- CH3CH(CH2)NCHCNC(CH2)CH3* -> CH3CH(CH2)NCHCNC(CH2)CH2* + H* on δ-Ni2Si(100) with Ni termination, in the b < a < c setting: RPBE//rev-vdW-DF2 ETS − EIS, with the adsorbed reactant as initial state 0.91 eV
- interstitial H near the interface of SiO2 on the polar faces of 4H-SiC (model 3), 5.0 Å into the 4H-SiC from interface 1, the Si face, (0001), of 4H-SiC against SiO2, bonded to 1 C + 1 Si at charge +1, bonded to 4 Si at charge -1: TASK (remark: one site in one model; a metastable level in HSE06; its depth differs with its charge; the same calculation in HSE06 missed its lab check) Et − Ev (0/-1), 4H-SiC 0.68 eV
- a-InGaZnO4 at a low density of 4.75 g/cm³, O atom (bonded to 2 In and 2 Zn; 3.33 Å from the defect) at an O vacancy holding one H (charge -1; as H on metal; the missing O was bonded to 2 In and 1 Ga; nearest metals Ga at 1.9 Å, In at 2.0 Å, In at 2.2 Å, Zn at 3.3 Å and Zn at 3.4 Å): HSE06 on r2SCAN geometries (remark: such values missed their lab check; a learned potential made the glass; the structure isn't a minimum in HSE06; metals trap two of the electrons, and in HSE06 such forms are almost never as stable as charge +1) ¹⁷O quadrupolar coupling constant C_Q 4.50 MHz
- hydroxylated monoclinic HfO2(-111), with 2.3 terminal OH and 2.3 bridging OH per nm², C atom (bonded to 3 H and C; one of 4 alike) of intact adsorbed SiH3(NiPr2), coverage 0.76 per nm²: r2SCAN+rVV10 d(C–H) 1.09 Å, bond length d(C-C) 1.53 Å, Δz above the uppermost heavy atom of the adsorbate-free surface 3.1 Å